Sm-type Li
functional: TASK
remark: not checked against measurements
(ρ₀λ)_a, constant mean free path: 9.89 ×10⁻¹⁶ Ω m²
ρ₀λ product along c (constant mean free path approximation): 9.67 ×10⁻¹⁶ Ω m²
orientation-averaged ρ₀λ figure of merit in the constant-mean-free-path approximation: 9.81 ×10⁻¹⁶ Ω m²

Ni8Bi8SI (space group No. 75), r2SCAN structure
functional: r²SCAN
(ρ₀λ)_a, constant mean free path: 71.0 ×10⁻¹⁶ Ω m²
ρ₀λ product along c (constant mean free path approximation): 13.0 ×10⁻¹⁶ Ω m²
ρ×λ figure of merit (constant mean free path, from the isotropic average of the conductivity tensor): 28.5 ×10⁻¹⁶ Ω m²